Task: estimate the r2SCAN+rVV10 result for amorphous Zr53La34Si13 oxide (remark: a learned potential made the glass).
Answer: density 5.433 g/cm3, Young's modulus 102 GPa, cation coordination number (mean) 6.31, average distance between bonded atoms 2.231 Å and energy of formation ΔEf -3.63 eV atom⁻¹

Q: What does r2SCAN+rVV10 give for non-crystalline Ge–Te–Se–S (33 at.% Ge, 21 at.% Te, 34 at.% Se and 12 at.% S) (remark: a learned potential made the glass)?
A: The density is 4.481 g/cm3, the Young's modulus is 21.7 GPa, the mean coordination is 2.68, the average distance between bonded atoms is 2.442 Å and the energy of formation ΔEf is -0.139 eV atom⁻¹.

Q: What does r2SCAN with HSE06's shift give for amorphous Zr76Hf14Ta10 oxide (remark: a learned potential made the glass)?
A: The calculated Tauc band gap is 5.00 eV and the refractive index at 633 nm is 2.178.

Q: What does DFT-r2SCAN give for non-crystalline InSnWOx (In:Sn:W = 59:22:19) (remark: a learned potential made the glass)?
A: The εs is 18.0.

Q: What does DFT-r2SCAN give for amorphous In57Zn43 oxide (remark: a learned potential made the glass)?
A: The εs is 14.5.

Q: What does r2SCAN+rVV10 give for non-crystalline In–Ge–Sb–Te (7 at.% In, 27 at.% Ge, 36 at.% Sb and 30 at.% Te) (remark: a learned potential made the glass)?
A: The density is 5.890 g/cm3, the Young's modulus is 34.3 GPa, the mean coordination is 3.23, the average distance between bonded atoms is 2.786 Å and the energy of formation ΔEf is 0.0522 eV atom⁻¹.

Task: estimate the r2SCAN+rVV10 result for non-crystalline In–Ge–Te (15 at.% In, 46 at.% Ge and 39 at.% Te) (remark: a learned potential made the glass).
Answer: density 5.634 g/cm3, Young's modulus 37.3 GPa, mean coordination 3.40, average distance between bonded atoms 2.702 Å and energy of formation ΔEf -0.0118 eV atom⁻¹

Q: What does DFT-r2SCAN give for non-crystalline TiLaZrSiOx (Ti:La:Zr:Si = 35:32:18:15) (remark: a learned potential made the glass)?
A: The εs is 22.7.

Q: What does r2SCAN+rVV10 give for non-crystalline InZnSiOx (In:Zn:Si = 51:30:19) (remark: a learned potential made the glass)?
A: The density is 5.706 g/cm3, the Young's modulus is 92.6 GPa, the cation coordination number (mean) is 4.90, the average distance between bonded atoms is 2.034 Å and the energy of formation ΔEf is -1.99 eV atom⁻¹.

Q: What does r2SCAN with HSE06's shift give for non-crystalline Ge–As–Te–Se (44 at.% Ge, 8 at.% As, 24 at.% Te and 24 at.% Se) (remark: a learned potential made the glass)?
A: The refractive index at 1550 nm is 4.053.

Task: estimate the DFT-r2SCAN result for non-crystalline ZrTaOx (Zr:Ta = 56:44) (remark: a learned potential made the glass).
Answer: εs 20.9

Task: estimate the r2SCAN with HSE06's shift result for amorphous Hf60Ta35Si5 oxide (remark: a learned potential made the glass).
Answer: calculated Tauc band gap 4.75 eV and refractive index at 633 nm 2.095

Task: estimate the DFT-r2SCAN result for a-Co–Fe–B (47 at.% Co, 28 at.% Fe and 25 at.% B) (remark: a learned potential made the glass).
Answer: density 7.820 g/cm3, mean coordination 12.2, average distance between bonded atoms 2.406 Å and energy of formation ΔEf -0.00883 eV atom⁻¹

Task: estimate the r2SCAN with HSE06's shift result for non-crystalline Ge–Sb–Te (24 at.% Ge, 40 at.% Sb and 36 at.% Te) (remark: a learned potential made the glass; this method failed a lab check: Tauc gap, between like materials).
Answer: calculated Tauc band gap 0.216 eV

Task: estimate the r2SCAN with HSE06's shift result for amorphous Hf50La38Al12 oxide (remark: a learned potential made the glass).
Answer: calculated Tauc band gap 5.49 eV and refractive index at 633 nm 2.031

Q: What does r2SCAN+rVV10 give for non-crystalline Si-B-La-O-N (cation ratio Si:B:La = 53:36:11, N/(N+O) = 0.48) (remark: a learned potential made the glass)?
A: The density is 3.044 g/cm3, the Young's modulus is 108 GPa, the cation coordination number (mean) is 3.92, the average distance between bonded atoms is 1.791 Å and the energy of formation ΔEf is -1.98 eV atom⁻¹.

Q: What does DFT-r2SCAN give for a-Fe–Co–Hf (54 at.% Fe, 28 at.% Co and 18 at.% Hf) (remark: a learned potential made the glass)?
A: The density is 9.856 g/cm3, the mean coordination is 12.5, the average distance between bonded atoms is 2.662 Å and the energy of formation ΔEf is -0.00916 eV atom⁻¹.

Q: What does r2SCAN with HSE06's shift give for non-crystalline Ge–Te–S (38 at.% Ge, 29 at.% Te and 33 at.% S) (remark: a learned potential made the glass)?
A: The refractive index at 1550 nm is 3.165.

Q: What does r2SCAN+rVV10 give for amorphous Sn56Si20Mg19Ga5 oxide (remark: a learned potential made the glass)?
A: The density is 5.207 g/cm3, the Young's modulus is 107 GPa, the cation coordination number (mean) is 5.25, the average distance between bonded atoms is 1.989 Å and the energy of formation ΔEf is -2.17 eV atom⁻¹.

Q: What does r2SCAN+rVV10 give for amorphous Si78Ge16Al6 oxide (remark: a learned potential made the glass)?
A: The density is 2.534 g/cm3, the Young's modulus is 63.0 GPa, the cation coordination number (mean) is 4.01, the average distance between bonded atoms is 1.648 Å and the energy of formation ΔEf is -2.75 eV atom⁻¹.

Task: estimate the r2SCAN with HSE06's shift result for non-crystalline Si-Al-O-N (cation ratio Si:Al = 87:13, N/(N+O) = 0.87) (remark: a learned potential made the glass).
Answer: calculated Tauc band gap 4.74 eV and refractive index at 633 nm 1.995

Q: What does DFT-r2SCAN give for non-crystalline InZnZrOx (In:Zn:Zr = 51:40:9) (remark: a learned potential made the glass)?
A: The εs is 16.4.

Q: What does r2SCAN+rVV10 give for non-crystalline Al-La-Hf-O-N (cation ratio Al:La:Hf = 72:19:9, N/(N+O) = 0.07) (remark: a learned potential made the glass)?
A: The density is 4.582 g/cm3, the Young's modulus is 127 GPa, the cation coordination number (mean) is 5.06, the average distance between bonded atoms is 2.031 Å and the energy of formation ΔEf is -3.23 eV atom⁻¹.

Q: What does DFT-r2SCAN give for a-FeTiWB (atomic ratio Fe:Ti:W:B = 60:10:10:20) (remark: a learned potential made the glass)?
A: The density is 8.553 g/cm3, the mean coordination is 12.1, the average distance between bonded atoms is 2.530 Å and the energy of formation ΔEf is 0.0343 eV atom⁻¹.

Q: What does r2SCAN with HSE06's shift give for non-crystalline Ge–As–Te–Se (37 at.% Ge, 11 at.% As, 27 at.% Te and 25 at.% Se) (remark: a learned potential made the glass; this method failed a lab check: Tauc gap, between like materials)?
A: The calculated Tauc band gap is 0.791 eV.

Q: What does DFT-r2SCAN give for amorphous Hf68Nb17Si15 oxide (remark: a learned potential made the glass)?
A: The εs is 15.7.

Task: estimate the a learned potential result for non-crystalline Ge–Sb–Te (27 at.% Ge, 25 at.% Sb and 48 at.% Te).
Answer: density 5.772 g/cm3, number density 31.23 atoms/nm³ and mean coordination number ⟨r⟩ 3.197

Task: estimate the a learned potential result for amorphous Si74Sc26 oxynitride with 9% N.
Answer: density 2.620 g/cm3, number density 72.41 atoms/nm³ and mean coordination number (CN) of cations 4.371

Task: estimate the DFT-r2SCAN result for non-crystalline SiAlBOx (Si:Al:B = 56:23:21) (remark: a learned potential made the glass).
Answer: εs 4.18

Q: What does a learned potential give for non-crystalline Ge–As–Te–S (8 at.% Ge, 27 at.% As, 58.5 at.% Te and 6.5 at.% S)?
A: The density is 5.181 g/cm3, the number density is 30.36 atoms/nm³ and the mean coordination number ⟨r⟩ is 2.564.

Task: estimate the r2SCAN+rVV10 result for amorphous Sb45Ge17Se38 (remark: a learned potential made the glass).
Answer: density 5.417 g/cm3, Young's modulus 27.3 GPa, mean coordination 2.88, average distance between bonded atoms 2.669 Å and energy of formation ΔEf -0.0552 eV atom⁻¹

Q: What does DFT-r2SCAN give for amorphous As49Se28S23 (remark: a learned potential made the glass)?
A: The εs is 10.5.